With PBEsol, we obtain for neutral H at an interstitial site in tetragonal PtNb [P4/mmm] (supercell of 32 atoms, under niobium-rich conditions) an energy of formation of 0.06 eV.

Calculations on a neutral Ru vacancy (next to 3 In and 6 La) in trigonal InRuLa [P31m] (relative to the pure elements, supercell of 27 atoms) with PET-OMat-S (machine-learned potential) yield an energy of formation of -0.17 eV.

With PBEsol, we obtain for a neutral C interstitial in MoPt2SiGe2 [Pmc21] (24-atom cell, from the pure elements) an energy of formation of 2.29 eV.

With r2SCAN, we obtain for neutral Li at an interstitial site in trigonal ordered Sn0.3125Ge0.625Si0.0625 [P3m1] (relative to the pure elements, supercell of 48 atoms) (remark: doubtful: it includes the strain energy of another functional's geometry) an energy of formation of 0.31 eV.

Calculations on a neutral Sc vacancy (next to 3 S) in Sc8PTe3S3 [R-3m] (30-atom cell, from the pure elements) with SevenNet-0 (machine-learned potential) yield an energy of formation of 1.15 eV.

Calculations on a neutral O vacancy (site 1 of 3) in monoclinic Bi2RuCaO8 [P2/m] (relative to the pure elements, supercell of 24 atoms) with LDA (remark: doubtful: it includes the strain energy of another functional's geometry) yield an energy of formation of 1.11 eV.

With r2SCAN+D3(BJ), we obtain for a neutral S antisite on the Se site (site 4 of 8) in trigonal Sn4TiS2Se8 [P3m1] (relative to the pure elements, supercell of 45 atoms) an energy of formation of -0.28 eV.

Calculations on a neutral La vacancy (12-fold site) in tetragonal Pd5La2Si2 [P4/mmm] (relative to the pure elements, supercell of 36 atoms) with BEEF-vdW (remark: doubtful: it includes the strain energy of another functional's geometry) yield an energy of formation of 3.52 eV.

With PET-MAD-S 1.6 (machine-learned potential), we obtain for a neutral Ni vacancy (12-fold site) in hexagonal Ni2Ge [P-62m] (supercell of 27 atoms, under germanium-rich conditions) an energy of formation of 0.17 eV.

With HSE06, we obtain for a neutral Y vacancy in cubic In2Y6O [Fm-3m] (relative to the pure elements, supercell of 36 atoms) (remark: doubtful: it includes the strain energy of another functional's geometry) an energy of formation of 1.04 eV.

Calculations on a neutral La vacancy in La2AsSb [P63/mmc] (32-atom cell, from the pure elements) with MACE-MPA-0 (machine-learned potential) yield an energy of formation of 4.97 eV.

Calculations on a neutral O vacancy (3-fold site) in rhombohedral NbBiBa2O6 [R3] (relative to the pure elements, supercell of 30 atoms) with optB88-vdW (remark: doubtful: it includes the strain energy of another functional's geometry) yield an energy of formation of 4.03 eV.

Calculations on a neutral Rh antisite on the Al site in trigonal Al3Cu2RhHf3 [P31m] (relative to the pure elements, supercell of 54 atoms) with HSE06 (remark: doubtful: it includes the strain energy of another functional's geometry) yield an energy of formation of 0.73 eV.

Calculations on a neutral Li vacancy (site 3 of 3) in rhombohedral NbLi7O6 [R3] (relative to the pure elements, supercell of 28 atoms) with LDA (remark: doubtful: it includes the strain energy of another functional's geometry) yield an energy of formation of 4.61 eV.

With MACE-MPA-0 (machine-learned potential), we obtain for a neutral Co antisite on the Pd site in hexagonal PdCo2 [P-62m] (supercell of 36 atoms, under palladium-rich conditions) an energy of formation of -0.25 eV.

With rev-vdW-DF2, we obtain for a neutral Cd vacancy (site 1 of 2) in monoclinic Cd2PbSe3 [C2/c] (relative to the pure elements, supercell of 36 atoms) (remark: doubtful: it includes the strain energy of another functional's geometry) an energy of formation of 1.71 eV.

Calculations on a neutral Pd vacancy in triclinic Sn3PdBa3 [P-1] (relative to the pure elements, supercell of 28 atoms) with PBEsol yield an energy of formation of 1.63 eV.

Calculations on a neutral Zn antisite on the Mg site (4-fold site) in orthorhombic ordered Mg1.5Zn0.5SnO4 [Imm2] (relative to the pure elements, supercell of 28 atoms) with HSE06 yield an energy of formation of 2.46 eV.

With PET-MAD-S 1.6 (machine-learned potential), we obtain for a neutral Ag vacancy (site 3 of 3) in Ag5Al [P4/mmm] (24-atom cell, Ag-rich) an energy of formation of 0.85 eV.

Calculations on a neutral La interstitial in SrLaIr [P3m1] (27-atom cell, from the pure elements) with GAM (remark: doubtful: it includes the strain energy of another functional's geometry) yield an energy of formation of 0.98 eV.

With HSE06, we obtain for a neutral Ti vacancy in tetragonal Ti2LaBaO6 [P4/mmm] (relative to the pure elements, supercell of 30 atoms) (remark: doubtful: it includes the strain energy of another functional's geometry) an energy of formation of 6.26 eV.

Calculations on a neutral Sb vacancy (site 1 of 4) in monoclinic AlIn2PSb2 [Cm] (relative to the pure elements, supercell of 36 atoms) with vdW-DF3-opt2 (remark: doubtful: it includes the strain energy of another functional's geometry) yield an energy of formation of 1.63 eV.

Calculations on a neutral In vacancy (next to 3 As and 1 Sb) in In2Al5As4Sb3 [Cm] (42-atom cell, from the pure elements) with MACE-MPA-0 (machine-learned potential) yield an energy of formation of 0.45 eV.

With HSE06, we obtain for a neutral P vacancy (site 2 of 3) in trigonal Al5InP3As3 [P3m1] (relative to the pure elements, supercell of 36 atoms) (remark: doubtful: it includes the strain energy of another functional's geometry) an energy of formation of 1.71 eV.

Calculations on a neutral N vacancy (next to 4 In, 1 Sc and 1 Y) in tetragonal In2ScYN4 [I4/mmm] (relative to the pure elements, supercell of 32 atoms) with HSE06 (remark: doubtful: it includes the strain energy of another functional's geometry) yield an energy of formation of 1.97 eV.

Calculations on a neutral In vacancy in rhombohedral InCu2IrSc4 [R-3m] (relative to the pure elements, supercell of 32 atoms) with r2SCAN+D3(BJ) yield an energy of formation of 2.01 eV.

With r2SCAN, we obtain for a neutral Br vacancy in Cs2TeCl4Br2 [I4/mmm] (36-atom cell, from the pure elements) an energy of formation of 1.72 eV.

With PET-OMat-S (machine-learned potential), we obtain for neutral H at an interstitial site in monoclinic MgGeP2O8 [C2/m] (relative to the pure elements, supercell of 48 atoms) an energy of formation of -0.13 eV.

Calculations on a neutral Pt vacancy (next to 12 Ni) in monoclinic Ni8Pt3Mn [P2/m] (relative to the pure elements, supercell of 24 atoms) with r2SCAN yield an energy of formation of 2.41 eV.

Calculations on a neutral Ti antisite on the Hf site in tetragonal ordered Hf0.5Ti0.5Zn [P4/mmm] (relative to the pure elements, supercell of 32 atoms) with r2SCAN yield an energy of formation of 0.08 eV.

With r2SCAN+D3(BJ), we obtain for neutral H at an interstitial site in triclinic AlAg7 [P-1] (supercell of 24 atoms, under silver-rich conditions) an energy of formation of 0.78 eV.

With PBEsol, we obtain for a neutral H interstitial in BeH2 [I-42d] (48-atom cell, Be-rich) an energy of formation of 2.29 eV.